Calculated properties

the CuZn18W17N36 (001) surface (space group P3m1) was studied in DFT-r2SCAN, where its γ_surf equals 1.6 J/m^2.